C_Si at the coincidence-site interface between C54 TiSi2(001) and bcc-Ta(110), one solute atom per 1.18 nm², matched at 6:15 surface cells, rotated by 10.7°, Ta strained by 1.6% and 0.2%, with a the shortest axis and c the longest by r2SCAN meta-GGA (remark: not checked against measurements; an idealized interface, with no sites tried inside the Ta; a lower, rearranged form isn't counted; the conductor would break within itself first) → free-surface segregation energy from its most stable form, off the lattice sites beside an empty Si site, in bulk TiSi2 (negative if bound) (solute on the TiSi2 fracture surface) -3.15 eV